Computed values

[r²SCAN] amorphous indium gallium zinc oxide with an atomic ratio of In:Ga:Zn = 4:1:1, O atom (bonded to 1 In and 2 Ga; 2.74 Å from the defect) at interstitial H (charge +1; as a hydroxyl; nearest metals Ga at 2.6 Å, In at 2.6 Å, In at 2.8 Å, In at 3.0 Å and In at 3.3 Å) (remark: such values missed their lab check; a learned potential made the glass; the structure isn't a minimum in HSE06; includes a lasting rearrangement of the glass): ¹⁷O QCC (C_Q) = 6.80 MHz, EFG asymmetry parameter η = 0.24
[optB88-vdW on rev-vdW-DF2 geometries] bare m-HfO2(-111) surface, ordered monolayer of the carboxylic acid C8H8O2 (R-COOH → RCOO* + H*, R = benzyl, H* on a surface anion) (remark: this kind of calculation missed its lab check): preferred areal density based on per-molecule energy (2.29 versus 4.58) = 2.29 molecules/nm²
[one-shot HSE06 on r²SCAN+rVV10 orbitals and geometries] freestanding (101)-oriented tetragonal Hf0.5Zr0.5O2 (P42/nmc) thin film with a thickness of 6 cation layers, indexed on a 3.6 × 3.6 × 5.2 Å cell, Hf and Zr in alternate planes, bare, doped with 1 Ta for Hf and 1 N for O per 45 Å² cell, dopants in the second cation layer (remark: the same calculation in r2SCAN+rVV10 missed its lab check; the doped film is only metastable; the doped film is only metastable with the dopants in the middle): E_seg relative to the middle of the film (negative means favorable) = -0.439 eV per Ta
[r²SCAN+rVV10] bare α-Al2O3(0001), reaction Ti(OiPr)4 → Ti(OiPr)3* + OiPr* (dissociative adsorption), 1.37 nm² cell: position of the slab's highest filled level on the vacuum scale prior to the reaction step = -6.70 eV, pre-reaction slab LUMO (vs. vacuum) = -1.34 eV, change in the cell's outward dipole with the products adsorbed, from the surface before the step = 0.46 e Å